First-principles data

Compound & Space group & System & Functional & Remark & Result & experiment \\
\hline
Ni$_{2}$B & I4/mcm & -1% (001) biaxial strain & DFT-PBEsol & - & wavenumber of the lowest-lying optical phonon at the Brillouin zone centre (negative if imaginary) 155.2 cm⁻¹ & - \\
Ba$_{2}$AlNbO$_{6}$ & Fm$\bar{3}$m & - & hybrid DFT (HSE06) & - & E$_{form}$ -3.1 eV atom⁻¹ & - \\
C49 HfGe$_{2}$ & - & +0.75% (001) biaxial strain & PET-MAD-S 1.6 (machine-learned potential) & - & E$_{strain}$ 1.079 meV/atom; average in-plane normal stress (+ tensile, − compressive) 1.309 GPa & - \\
Fe$_{2}$Pt$_{3}$ & I4/mmm & at the lattice parameters of Fe$_{2}$Ni$_{3}$ & DFT-PBEsol & - & DOS within ~0.2 eV of E$_{F}$ 1.320 states/eV per atom; spin polarization ratio near the Fermi energy 25.65 %; largest local magnetic moment (spin contribution) 1.291 μB & - \\
CuNiO$_{2}$ & C2/m & +0.5% (001) biaxial strain & r2SCAN+rVV10 & doubtful & cell volume per atom 9 A^3/atom & - \\
SrCO$_{3}$ & R3m & under uniaxial strain of +1% in the [1$\bar{1}$00] direction & PBEsol+D3(BJ) & - & wavenumber of the lowest-lying optical phonon at the Brillouin zone centre (negative if imaginary) 182.6 cm⁻¹ & - \\
Sc2BiAsO6 & R3m & - & MS-B86bl & - & m$_{e}$* 0.75 mₑ & - \\
Cs$_{2}$NaLiSe$_{2}$ & P$\bar{4}$m2 & - & WC & - & computed E$_{g}$^dir 2.450 eV & - \\
Sr$_{3}$CaN$_{2}$F$_{2}$ & R$\bar{3}$m & - & DFT (r2SCAN) & - & highest zone-center phonon frequency of the computed cell 481.9 cm⁻¹ & - \\
Zn$_{2}$As$_{3}$Br & C2/c & - & DFT (r2SCAN) & - & E$_{form}$ -0.4 eV atom⁻¹ & - \\
Cu$_{2}$HgGeSe$_{2}$Te$_{2}$ & Fmm2 & - & DFT-PBEsol & - & cell volume per atom 25 A^3/atom & - \\
α-B & R$\bar{3}$m & under uniaxial strain of +0.75% in the [11$\bar{2}$0] direction & DFT (r2SCAN) & - & E$_{strain}$ 0.529 meV/atom; axial stress under uniaxial loading (tensile positive) 3.078 GPa & - \\
TiTa2Nb3C3 & R3 & - & vdW-DF3-opt1 & - & DOS within ~0.2 eV of E$_{F}$ 0.596 states/eV per atom & - \\
magnetite (Fe$_{3}$O$_{4}$) & Fd$\bar{3}$m & under uniaxial strain of +1.5% in the [001] direction & DFT-PBEsol & - & DOS within ~0.4 eV of E$_{F}$ 0.863 states/eV per atom; spin polarization ratio near the Fermi energy -93.76 %; largest local magnetic moment (spin contribution) 3.156 μB & unstrained Fe3O4 (Fd-3m): ordered moment = 3.82 μB (single crystal, for Fe, 298 K, A (tetrahedral) site, 1.2% Ti, room temperature uncertain) \\
RuRh2Al4 & Cmmm & - & PET-OMat-S (machine-learned potential) & without LO-TO splitting & maximum zone-center phonon frequency (no LO-TO splitting) 363 cm⁻¹ & - \\
Be2HgZnTe4 & Pmm2 & - & DFT-PBEsol & - & cell volume per atom 26 A^3/atom & - \\
Cd5Se3Te2 & Imm2 & -0.8% biaxial strain in the (010) plane & PET-OMAD-S+D3(BJ) (machine-learned potential) & - & wavenumber of the lowest-lying optical phonon at the Brillouin zone centre (negative if imaginary) 26.01 cm⁻¹ & - \\
Cs$_{2}$Li$_{2}$SSe & P4mm & - & DFT-PBEsol & - & cell volume per atom 27 A^3/atom & - \\
Sn$_{3}$SiO$_{8}$ & Immm & - & DFT-PBEsol & - & B$_{0}$ 205 GPa & - \\
Rb2HfCl2I4 & C2/m & +1% uniaxial strain along [100] & HSEsol & - & computed energy gap 3.3 eV & - \\
Mg$_{2}$Cd$_{3}$S$_{5}$ & R3m & +1.5% equibiaxial strain in (0001), other strain components zero & DFT (r2SCAN) & - & static dielectric constant ε$_{0}$ 8 & - \\
Ti2W4CN5 & P3m1 & - & hybrid DFT (HSE06) & - & E$_{form}$ -0.6 eV atom⁻¹ & - \\
Ag$_{2}$ZnSnS$_{4}$ & I$\bar{4}$ & - & r2SCAN+D3(BJ)-ATM & doubtful & ε$_{∞}$ (isotropic average) 6.778; n$_{avg}$ (long-wavelength limit, mean over directions) 2.603 & - \\
Ti$_{4}$MoWC$_{4}$ & Pm & +1.5% equibiaxial strain in (001), other strain components zero & r2SCAN+rVV10 & - & computed energy gap 0.0 eV & - \\
In2N & R-3m & on the lattice of Sc2N & r2SCAN+D3(BJ) & - & DOS within ~0.2 eV of E$_{F}$ 0.254 states/eV per atom & - \\
TiRu2In & Fm-3m & - & DFT (LDA) & - & elastic stiffness c44 93.78 GPa; polycrystalline Poisson's ratio ν (Hill average) 0.350; polycrystalline longitudinal sound velocity 5.709 km/s; isotropic aggregate V$_{S}$ 2.743 km/s; Debye temperature Θ$_{D}$ from the average sound velocity 373.6 K & - \\
HfSn$_{3}$Zr$_{4}$N$_{2}$ & Fmmm & - & MACE-MPA-0 (machine-learned potential) & - & wavenumber of the lowest-lying optical phonon at the Brillouin zone centre (negative if imaginary) -79.78 cm⁻¹ & - \\
orthorhombic RuB$_{2}$ & - & +1% equibiaxial strain in (100), other strain components zero & vdW-DF-cx & - & DOS within ~0.2 eV of E$_{F}$ 0.211 states/eV per atom; E$_{strain}$ 4.065 meV/atom; average in-plane normal stress (+ tensile, − compressive) 7.486 GPa & - \\
RbKAuAs & P2$_{1}$/m & at the lattice parameters of RbKAgAs & hybrid DFT (HSE06) & - & computed E$_{g}$^dir 1.605 eV & - \\
SrCa$_{3}$Ge$_{4}$ & Cm & under uniaxial strain of -1% in the [100] direction & HSE12s & - & DOS within ~0.2 eV of E$_{F}$ 0.340 states/eV per atom; E$_{strain}$ 0.578 meV/atom; axial stress under uniaxial loading (tensile positive) -0.752 GPa & - \\
Ga4B2PSb5 & P3m1 & - & DFT-PBEsol & - & polycrystalline shear modulus in the Voigt-Reuss-Hill approximation 42.22 GPa; isotropic Young's modulus in the Voigt–Reuss–Hill (VRH) scheme 104.8 GPa; elastic stiffness c11 125.7 GPa; elastic stiffness c12 37.32 GPa; elastic stiffness c13 32.16 GPa; elastic stiffness c33 152.1 GPa & - \\
YCo$_{2}$P$_{2}$ & I4/mmm & -1.6% (100) biaxial strain & OFR2 & - & DOS within ~0.2 eV of E$_{F}$ 0.377 states/eV per atom; spin polarization ratio near the Fermi energy 4.22 %; largest local magnetic moment (spin contribution) 0.667 μB; E$_{strain}$ 8.292 meV/atom; average in-plane normal stress (+ tensile, − compressive) -5.774 GPa & - \\